When Cs2PtI2Br4 (I4/mmm) is calculated with r²SCAN+rVV10 shifted to the HSE06 gap, the zero-frequency electronic refractive index is 2.23, the ε_inf is 4.98, the refractive index at 589 nm is 2.67, the Δn(λ → ∞) is 0.181, the birefringence at a wavelength of 589 nm is 0.447 and the lowest photon energy with direct absorption coefficient α_dir ≥ 1 μm⁻¹ is 2.14 eV.

In the lab, LiTaO3 (R3c) shows a refractive index of 2.18 (single crystal, at 633 nm, listed as n0), an electronic permittivity of 4.527 (single crystal, along c, 300 K, polarized infrared reflectivity) and a size of the birefringence of 0.006 (single crystal, at 589 nm). We ran r²SCAN shifted to the HSE06 gap on lithium metatantalate (Cmcm) and found that its zero-frequency electronic refractive index is 2.12, its ε_inf is 4.49, its refractive index at 589 nm is 2.18, its Δn(λ → ∞) is 0.037, its birefringence at a wavelength of 589 nm is 0.043 and its Abbe value is 25.

When NaPbAs (P63mc) is calculated with r²SCAN shifted to the HSE06 gap + spin-orbit coupling, the zero-frequency electronic refractive index is 3.76, the ε_inf is 14.1, the refractive index at 589 nm is 4.18, the Δn(λ → ∞) is 0.445, the birefringence at a wavelength of 589 nm is 1.070 and the lowest photon energy with direct absorption coefficient α_dir ≥ 1 μm⁻¹ is 0.44 eV.

When BaLuCuFeO5 (P4mm) is calculated with r²SCAN+U shifted to the HSE06 gap, the zero-frequency electronic refractive index is 2.19, the ε_inf is 4.79, the refractive index at 589 nm is 2.31, the Δn(λ → ∞) is 0.249, the birefringence at a wavelength of 589 nm is 0.358 and the Abbe value is 11.

When C15H15N3O5S (P-1) is calculated with r²SCAN+rVV10 shifted to the HSE06 gap, the zero-frequency electronic refractive index is 1.76, the ε_inf is 3.10, the refractive index at 589 nm is 1.80, the Δn(λ → ∞) is 0.281, the birefringence at a wavelength of 589 nm is 0.317 and the Abbe value is 24.

When Na2Sc2ThTe6 (C2/m) is calculated with r²SCAN+rVV10 shifted to the HSE06 gap, the zero-frequency electronic refractive index is 2.77, the ε_inf is 7.67, the refractive index at 589 nm is 3.38, the Δn(λ → ∞) is 0.313, the birefringence at a wavelength of 589 nm is 0.744 and the lowest photon energy with direct absorption coefficient α_dir ≥ 1 μm⁻¹ is 2.30 eV.

When Na2AgPaBr8 (P2/m) is calculated with r²SCAN+rVV10 shifted to the HSE06 gap, the zero-frequency electronic refractive index is 1.91, the ε_inf is 3.66, the refractive index at 589 nm is 2.04, the Δn(λ → ∞) is 0.101, the birefringence at a wavelength of 589 nm is 0.232 and the lowest photon energy with direct absorption coefficient α_dir ≥ 1 μm⁻¹ is 2.31 eV.

We ran r²SCAN shifted to the HSE06 gap on tripotassium hexafluorogallate (R-3) and found that its zero-frequency electronic refractive index is 1.40, its ε_inf is 1.96, its refractive index at 589 nm is 1.40, its Δn(λ → ∞) is 0.002, its birefringence at a wavelength of 589 nm is 0.002 and its Abbe value is 110.

When BaIn2Te4 (P4/nbm) is calculated with r²SCAN+rVV10 shifted to the HSE06 gap, the zero-frequency electronic refractive index is 2.77, the ε_inf is 7.69, the refractive index at 589 nm is 3.21, the Δn(λ → ∞) is 0.276, the birefringence at a wavelength of 589 nm is 0.389 and the lowest photon energy with direct absorption coefficient α_dir ≥ 1 μm⁻¹ is 2.40 eV.

We ran r²SCAN shifted to the HSE06 gap on NaAlH3 (Imm2) and found that its zero-frequency electronic refractive index is 1.80, its ε_inf is 3.23, its refractive index at 589 nm is 1.87, its Δn(λ → ∞) is 0.121, its birefringence at a wavelength of 589 nm is 0.148 and its Abbe value is 14.

We ran r²SCAN+rVV10 shifted to the HSE06 gap on AmBrCl (Pnma) and found that its zero-frequency electronic refractive index is 2.15, its ε_inf is 4.61, its refractive index at 589 nm is 2.28, its Δn(λ → ∞) is 0.022, its birefringence at a wavelength of 589 nm is 0.037 and its lowest photon energy with direct absorption coefficient α_dir ≥ 1 μm⁻¹ is 2.41 eV.

We ran r²SCAN shifted to the HSE06 gap on NaLa(SeO3)2 (P21/c) and found that its zero-frequency electronic refractive index is 1.86, its ε_inf is 3.48, its refractive index at 589 nm is 1.90, its Δn(λ → ∞) is 0.046, its birefringence at a wavelength of 589 nm is 0.048 and its Abbe value is 37.

When RaSiO3 (P212121) is calculated with r²SCAN shifted to the HSE06 gap, the zero-frequency electronic refractive index is 1.68, the ε_inf is 2.83, the refractive index at 589 nm is 1.70, the Δn(λ → ∞) is 0.016, the birefringence at a wavelength of 589 nm is 0.018 and the Abbe value is 63.

When Fr2RbZrOF5 (I4mm) is calculated with r²SCAN shifted to the HSE06 gap, the zero-frequency electronic refractive index is 1.59, the ε_inf is 2.52, the refractive index at 589 nm is 1.60, the Δn(λ → ∞) is 0.068, the birefringence at a wavelength of 589 nm is 0.074 and the Abbe value is 62.

We ran r²SCAN shifted to the HSE06 gap on K2TlGaF6 (R-3) and found that its zero-frequency electronic refractive index is 1.55, its ε_inf is 2.39, its refractive index at 589 nm is 1.57, its Δn(λ → ∞) is 0.002, its birefringence at a wavelength of 589 nm is 0.001 and its Abbe value is 43.

When La2CrO2Se2 (P-1) is calculated with r²SCAN shifted to the HSE06 gap, the zero-frequency electronic refractive index is 2.48, the ε_inf is 6.15, the refractive index at 589 nm is 2.73, the Δn(λ → ∞) is 0.236, the birefringence at a wavelength of 589 nm is 0.515 and the lowest photon energy with direct absorption coefficient α_dir ≥ 1 μm⁻¹ is 2.20 eV.

We ran r²SCAN shifted to the HSE06 gap on LuGaO3 (P63/mmc) and found that its zero-frequency electronic refractive index is 1.93, its ε_inf is 3.71, its refractive index at 589 nm is 1.96, its Δn(λ → ∞) is 0.026, its birefringence at a wavelength of 589 nm is 0.025 and its Abbe value is 44.

We ran r²SCAN+rVV10 shifted to the HSE06 gap on C5H6N4 (P-1) and found that its zero-frequency electronic refractive index is 1.79, its ε_inf is 3.22, its refractive index at 589 nm is 1.84, its Δn(λ → ∞) is 0.414, its birefringence at a wavelength of 589 nm is 0.458 and its Abbe value is 22.

We ran r²SCAN+U+rVV10 shifted to the HSE06 gap on TlMnFe2Cl8 (P1) and found that its zero-frequency electronic refractive index is 1.91, its ε_inf is 3.66, its refractive index at 589 nm is 2.00, its Δn(λ → ∞) is 0.047, its birefringence at a wavelength of 589 nm is 0.027 and its lowest photon energy with direct absorption coefficient α_dir ≥ 1 μm⁻¹ is 1.70 eV.

When NaSr2AlP3 (C2/m) is calculated with r²SCAN shifted to the HSE06 gap, the zero-frequency electronic refractive index is 2.67, the ε_inf is 7.14, the refractive index at 589 nm is 3.00, the Δn(λ → ∞) is 0.144, the birefringence at a wavelength of 589 nm is 0.236 and the lowest photon energy with direct absorption coefficient α_dir ≥ 1 μm⁻¹ is 2.03 eV.

We ran r²SCAN+rVV10 shifted to the HSE06 gap on C7H9ClN4O2 (P-1) and found that its zero-frequency electronic refractive index is 1.87, its ε_inf is 3.51, its refractive index at 589 nm is 2.00, its Δn(λ → ∞) is 0.639, its birefringence at a wavelength of 589 nm is 0.880 and its lowest photon energy with direct absorption coefficient α_dir ≥ 1 μm⁻¹ is 3.10 eV.

We ran r²SCAN+rVV10 shifted to the HSE06 gap on CsGaZrBr6 (P-31c) and found that its zero-frequency electronic refractive index is 1.95, its ε_inf is 3.80, its refractive index at 589 nm is 2.13, its Δn(λ → ∞) is 0.157, its birefringence at a wavelength of 589 nm is 0.317 and its Abbe value is 4.0.

When TaPCl10 (P-1) is calculated with r²SCAN+rVV10 shifted to the HSE06 gap, the zero-frequency electronic refractive index is 1.91, the ε_inf is 3.65, the refractive index at 589 nm is 1.97, the Δn(λ → ∞) is 0.016, the birefringence at a wavelength of 589 nm is 0.020 and the Abbe value is 20.

We ran r²SCAN shifted to the HSE06 gap on Rb2CuF5 (P4/mmm) and found that its zero-frequency electronic refractive index is 1.54, its ε_inf is 2.36, its refractive index at 589 nm is 1.57, its Δn(λ → ∞) is 0.112, its birefringence at a wavelength of 589 nm is 0.150 and its Abbe value is 18.

When Hf2ON2 (P1) is calculated with r²SCAN shifted to the HSE06 gap, the zero-frequency electronic refractive index is 2.47, the ε_inf is 6.10, the refractive index at 589 nm is 2.56, the Δn(λ → ∞) is 0.027, the birefringence at a wavelength of 589 nm is 0.033 and the Abbe value is 21.

When Li2MgN2H2 (Pbcn) is calculated with r²SCAN shifted to the HSE06 gap, the zero-frequency electronic refractive index is 1.80, the ε_inf is 3.23, the refractive index at 589 nm is 1.84, the Δn(λ → ∞) is 0.063, the birefringence at a wavelength of 589 nm is 0.081 and the Abbe value is 26.

We ran r²SCAN+rVV10 shifted to the HSE06 gap on MnN4H8Cl2 (C2/m) and found that its zero-frequency electronic refractive index is 1.68, its ε_inf is 2.81, its refractive index at 589 nm is 1.69, its Δn(λ → ∞) is 0.089, its birefringence at a wavelength of 589 nm is 0.095 and its Abbe value is 58.

We ran r²SCAN+U shifted to the HSE06 gap on Ca2Fe3O8 (P-1) and found that its zero-frequency electronic refractive index is 2.34, its ε_inf is 5.49, its refractive index at 589 nm is 2.59, its Δn(λ → ∞) is 0.635, its birefringence at a wavelength of 589 nm is 0.895 and its lowest photon energy with direct absorption coefficient α_dir ≥ 1 μm⁻¹ is 2.54 eV.

When Mn2ScO5 (Pbam) is calculated with r²SCAN+U shifted to the HSE06 gap, the zero-frequency electronic refractive index is 2.30, the ε_inf is 5.28, the refractive index at 589 nm is 2.39, the Δn(λ → ∞) is 0.161, the birefringence at a wavelength of 589 nm is 0.176 and the Abbe value is 20.

When Sr4NpN4 (C2/m) is calculated with r²SCAN+rVV10 shifted to the HSE06 gap, the zero-frequency electronic refractive index is 3.23, the ε_inf is 10.4, the refractive index at 589 nm is 2.33, the Δn(λ → ∞) is 0.752, the birefringence at a wavelength of 589 nm is 1.105 and the lowest photon energy with direct absorption coefficient α_dir ≥ 1 μm⁻¹ is 0.77 eV.

We ran r²SCAN shifted to the HSE06 gap on BaGaF5 (P212121) and found that its zero-frequency electronic refractive index is 1.51, its ε_inf is 2.28, its refractive index at 589 nm is 1.52, its Δn(λ → ∞) is 0.011, its birefringence at a wavelength of 589 nm is 0.012 and its Abbe value is 100.

When FrRb5F6 (C2/m) is calculated with r²SCAN shifted to the HSE06 gap, the zero-frequency electronic refractive index is 1.47, the ε_inf is 2.15, the refractive index at 589 nm is 1.48, the Δn(λ → ∞) is 0.000, the birefringence at a wavelength of 589 nm is 0.000 and the Abbe value is 85.